Formula  Symmetry  Case  Theory  Remark  Result
beta-Ga2O3  C2/m  point defect Pt(Ga), charge 0, spin 1/2, on the Ga site with 6 O at a mean 2.00 Å, about C1 symmetry, nucleus: Ga with 6 O at 1.94 to 2.06 Å, 3.1 Å from the atom with the most spin  DD-PBE0 on HSE06 geometries  the isotropic part lacks core polarization  isotropic hf interaction constant a of ⁶⁹Ga -15.0 MHz; ⁶⁹Ga anisotropic hyperfine parameter b (A∥ = a + 2b) 0.45 MHz
amorphous phase of In-Ga-Zn-O with 1:4:1 cation stoichiometry  -  O atom (bonded to 3 Ga; 2.75 Å from the defect) at an O vacancy (charge +2; the missing O was bonded to 2 Ga and 1 Zn; nearest metals Ga at 2.2 Å, Zn at 2.5 Å, Ga at 2.9 Å, Ga at 3.0 Å and Ga at 3.2 Å)  HSE06 on r2SCAN geometries  such values missed their lab check; a learned potential made the glass; includes a lasting rearrangement of the glass  ¹⁷O quadrupole coupling C_Q (eQV_zz/h) 6.24 MHz
the aqueous cleavage of the Si-O bond of SiH3-OH by water  -  3 further explicit waters, in pure water, associative path  DLPNO-CCSD(T)/CBS//B3LYP-D4 plus ωB97M-V/SMD solvation  this method missed its lab check; in ωB97M-V/SMD it lies below a neighboring minimum, so is no barrier from that side  Gibbs free energy of the first transition state (Si-O bond formation and 2 H transfers) relative to the separated reactants at 25 °C 107.3 kJ mol⁻¹; ΔG(TS2, Si–O cleavage + 2 H transfers) vs. separated reactants at 25 °C 107.0 kJ mol⁻¹
α-cristobalite SiO2(101) surface with 4.9 single silanol groups per nm²  -  band of the antisymmetric C-H stretch of CH2 bonded to C and N (one mode per cell) at the reacting site after the step O-H* + Hf(NEt2)4 → O-Hf(NEt2)3* + HNEt2, supercell cross-section 1.6 nm²  r2SCAN+rVV10  the product may have lower forms  mean bond distance of the stretching bonds 1.096 angstrom; Cartesian interatomic force constant along the bond 28.9 eV/Å²
amorphous phase of In-Ga-Zn-O with 1:1:4 cation stoichiometry  -  O atom (bonded to 1 In and 3 Zn; 3.65 Å from the defect) at an O vacancy with one H 2.9 Å away (charge -1; as H on metal; the missing O was bonded to 4 Zn; the metals nearest to the vacant site are Zn at 1.1 Å, Zn at 1.6 Å, Zn at 2.2 Å, Zn at 3.2 Å and Zn at 3.3 Å)  r²SCAN  such values missed their lab check; a learned potential made the glass; metals trap two of the electrons, and in HSE06 such forms are almost never as stable as charge +1; includes a lasting rearrangement of the glass  ¹⁷O quadrupole coupling C_Q (eQV_zz/h) 1.68 MHz; quadrupolar asymmetry parameter ηQ 0.48
4H-SiC  -  point defect Cd(Si), 4H, Si(h) site, charge state +1, 3 unpaired electrons, free-carrier scattering neglected, defect concentration 1×10²⁰ cm⁻³  PBEsol (partly with r2SCAN force constants) + T-matrix and Boltzmann transport  the same calculation in r2SCAN missed its lab check on dopants that give free carriers; the defect's scattering is probably a little low; leaves out scattering by the defect's spin or reorientation; from a small supercell, whose images affect the defect strongly; sensitive to a small gap between the defect's levels  average inverse relaxation time for phonon-defect scattering at 2 THz 2.2 ns⁻¹; average inverse relaxation time for phonon-defect scattering at 3 THz 54 ns⁻¹; average inverse relaxation time for phonon-defect scattering at 4 THz 490 ns⁻¹; average inverse relaxation time for phonon-defect scattering at 6 THz 56 ns⁻¹; average inverse relaxation time for phonon-defect scattering at 8 THz 87 ns⁻¹; average inverse relaxation time for phonon-defect scattering at 12 THz 110 ns⁻¹
ordered Mg0.5Zn0.5Se  P-4m2  point defect Au(i), chemically ordered alloy  r2SCAN+rVV10 with HSE06 band edges  a lower state may be missing  no-phonon line energy for hole trapping by the defect in charge state -1 2.30 eV; lattice relaxation energy for hole capture by the -1 charge state 0.49 eV; mean phonon energy Eph for capture of a hole by the -1 charge state 26 meV; S (Huang–Rhys, lower bound) for h⁺ capture at q = -1 19.1; classical hole capture barrier (q = -1) 1.65 eV; emission linewidth at 300 K for hole capture by the -1 charge state 0.39 eV
amorphous In-Ga-O with In:Ga = 1:5  -  Ga atom (bonded to 4 O at 1.83 to 1.86 Å) (the 3rd highest in coupling of 3 such), defect-free quenched configuration #3  r²SCAN  such values missed their lab check; a learned potential made the glass  ⁷¹Ga NMR quadrupolar coupling parameter C_Q 8.2 MHz; quadrupolar asymmetry parameter ηQ 0.54
O vacancy with added 2 H near the interface of SiO2 on Si(001) (model 3)  -  z = 5.6 Å into amorphous SiO2, with z = 0 at interface 1  HSE  one site in one model; one charge is only metastable; the passivant doesn't stay bonded at the defect; includes a wider rearrangement of the stack; its depth differs with its charge; this method missed its lab check  +2/0 CTL with respect to the VBM of Si -1.39 eV
the reaction Si2H6* → SiH3SiH2* + H* on Co/Si-terminated CoSi(100) precovered with 8.5 Cl per nm²  -  1.17 nm² cell  rev-vdW-DF2  this method missed its lab check on clean surfaces' barriers; the surface itself rearranges; it may split as it lands; the layer rearranges into a higher form than its reference, and a lower one may exist  barrier height from the adsorbed reactant to the transition state 1.12 eV
Au adatom on Al(110)  -  -  transition-state theory on PBEsol with r2SCAN+rVV10's prefactor  the same calculation in r2SCAN+rVV10 missed its lab check on barriers  hopping rate per path in the second easiest direction at 25 °C 4.7e-08 s⁻¹; hopping rate per path in the second easiest direction at 100 °C 0.00044 s⁻¹; hopping rate per path in the second easiest direction at 250 °C 15 s⁻¹; hopping rate per path in the second easiest direction at 400 °C 4700 s⁻¹
tetragonal SrTiO3  I4/mcm  point defect Ni(Ti), charge -1, spin 1/2, about C1 symmetry, nucleus: Ti with 6 O at 1.89 to 2.04 Å, 3.89 Å from the atom with the most spin  HSE  hardly checked against measurements for such a metal; some of the distortion may be the host's own  ⁴⁷Ti principal hyperfine coupling constant (smallest in magnitude) -0.31 MHz; intermediate-magnitude principal value of the ⁴⁷Ti hyperfine tensor -0.78 MHz; ⁴⁷Ti hyperfine matrix eigenvalue with the largest absolute value -0.79 MHz; core-polarization (CP) term of the ⁴⁷Ti contact hyperfine interaction 0.15 MHz
EtOH adsorbed on bare Ge(111), with adatoms and rest atoms (2×2)  -  undissociated, 0.60 molecules/nm²  r2SCAN+rVV10  -  adsorption-induced deformation energy of the surface 0.04 eV; ΔE_def of the adsorbate 0.01 eV; interaction energy between the distorted adsorbate and distorted surface -0.52 eV; nonlocal vdW term of the adsorption energy -0.18 eV
Cl guest atoms at the symmetric (10-13)[1-210] tilt boundary of hcp Ru  -  1.5 solute atoms/nm²  RPBE  the same calculation in r2SCAN missed its lab check  segregation energy at the most stable site, relative to the most stable site in bulk Ru (negative = bound) -1.25 eV
MoSi2  I4/mmm  Mn migration by the vacancy mechanism, on Mo's site, paired with a vacancy of Mo, rich limits set by the pure elements or spontaneous vacancies, ignoring other compounds  optB86b-vdW on r2SCAN geometries  the same calculation in r2SCAN missed its lab check; may not be converged with the cell's size; an upper bound; a lower path may be missing; diffusion in real samples may be far faster  Mo-rich activation energy for diffusion via equilibrium vacancies 9.39 eV; Si-rich activation energy for diffusion via equilibrium vacancies 8.01 eV
hydroxylated monoclinic HfO2(001), with 7.6 bridging OH per nm²  -  N atom (in C9H17N2Zr; bonded to 2 C and Zr, and to Hf of the surface; one of 2 alike) of the adsorbed product of the step O-H* + ZrCp(NMe2)3 → O-Zr(C5H5)(NMe2)2* + HNMe2, coverage 0.95 per nm²  PBEsol ΔSCF on r2SCAN+rVV10 geometries  not checked against measurements; the product may have lower forms  nitrogen 1s core-level binding-energy shift relative to gas-phase CpZr(NMe2)3 N bonded to 2 C and Zr, averaged over 3 atoms -0.10 eV